Simulation summary

[PBEsol] Mn at the Σ5 [001] symmetric tilt grain boundary with (210) boundary plane in fcc Rh, 1.24 solute atoms per nm² (remark: the same calculation in r2SCAN missed its lab check; the functionals disagree on the sign): segregation energy at the most stable site, relative to the most stable site in bulk Rh (negative = bound) = 0.15 eV